Simulation summary

Compound & Symmetry & Functional & Result \\
\hline
Al$_2$(C$_8$H$_{22}$N$_2$)(PO$_4$)$_2$F$_2$ & P$\bar{1}$ & HSE & calculated VBM–CBM gap 7.30 eV \\
Bi$_3$AsTe$_6$ & R3m & strained cells' stresses (r2SCAN+rVV10) & longitudinal elastic constant supplied to AMSET 56 GPa \\